| Crystal | Symmetry | System | Theory | Remark | Surface energy [J/m²] | expt. |
|---|---|---|---|---|---|---|
| triclinic F₆HgS₂Si(110) surface | P1̄ | - | r²SCAN | - | 0.1 | - |
| Ti3Fe3GaSi2 | P-62m | (20-21) surface | r²SCAN | - | 2.2 | - |
| rhombohedral BiNbO₆Re(011̄2) surface | R3 | - | r²SCAN | perhaps lowered by a distortion | 1.0 | - |
| Mg2HgCdTe4 | Pmn21 | (110) surface | r²SCAN+rVV10 | - | 0.3 | - |
| tetragonal BeMgSi₂(210) surface | P4₂/nmc | - | r²SCAN | - | 0.9 | - |
| MoSi2-type Al₂Os(110) surface | - | - | r²SCAN | - | 2.2 | - |
| Fe4CoSiB2 | I4/mcm | (001) surface | r²SCAN | - | 2.2 | - |
| tetragonal CoO₇Ta₂(101) surface | I4̄m2 | - | r²SCAN | - | 0.9 | - |
| monoclinic Sb₂SnV₃(111) surface | P2₁/m | - | r²SCAN | - | 0.8 | - |
| trigonal BaO₂Zn(101̄0) surface | P3₁21 | - | r²SCAN | - | 1.0 | - |
| monoclinic S₄Se₆W₃(001) surface | C2 | - | r²SCAN+rVV10 | - | 0.1 | - |
| monoclinic AlCoNa₂O₄(101) surface | Pc | - | r²SCAN | - | 1.0 | - |
| monoclinic GeSn₂(101) surface | C2/m | - | r²SCAN | - | 0.9 | - |
| monoclinic MoN₃Na₃(110) surface | C2/m | - | r²SCAN | - | 0.6 | - |
| rhombohedral AlCuLa₂O₆(112̄0) surface | R32 | - | r²SCAN | - | 1.4 | - |
| BaReO3 | C2/m | (100) surface | r²SCAN | - | 0.5 | - |
| ZrNb3Mn6Si2 | P3m1 | (01-11) surface | r²SCAN | - | 2.3 | - |
| orthorhombic B₂O₃(100) surface | Pbcn | - | r²SCAN | - | 0.8 | B2O3 (phase not stated): mean surface energy = 0.096 J/m² (solid) |
| orthorhombic AgAsS(100) surface | Pnma | - | r²SCAN+rVV10 | - | 0.4 | - |
| trigonal As₂CrNb(011̄1) surface | P3̄m1 | - | r²SCAN | - | 1.2 | - |
| monoclinic CoNi₂Si₃V₃(201̄) surface | P2₁/c | - | r²SCAN | - | 2.5 | - |
| monoclinic Ca₂MnO₆Ru(110) surface | P2₁/c | - | r²SCAN | - | 1.3 | - |
| BaSr3Ag4Bi4 | C2/m | (101) surface | r²SCAN+rVV10 | - | 0.7 | - |
| rhombohedral Li₂NbO₃(112̄0) surface | R3̄c | - | r²SCAN | - | 1.1 | - |
| monoclinic Fe₁₃O₃₂V₈(110) surface | C2/m | - | r²SCAN | - | 1.0 | - |
| MnP-type NiSi(111) surface | - | spin-unpolarized | r²SCAN | - | 1.8 | - |
| monoclinic AuBiCeO₆Sr(110) surface | Pm | - | GGA-PBEsol | - | 0.5 | - |
| rhombohedral C₃Mn₂V₂(0001) surface | R3̄m | - | r²SCAN | - | 1.7 | - |
| tetragonal BaO₁₂Sr₃Tc₂Ti₂(111) surface | P4/mmm | - | r²SCAN | - | 1.6 | - |
| K8Pb2O7(O2) | P1 | (110) surface | r²SCAN | - | 0.4 | - |
| trigonal Cl₉Cs₃Eu₂(202̄1) surface | P3̄m1 | - | r²SCAN+rVV10 | - | 0.2 | - |
| monoclinic Bi₂CdInRb(001) surface | P2₁/m | - | r²SCAN+rVV10 | - | 0.4 | - |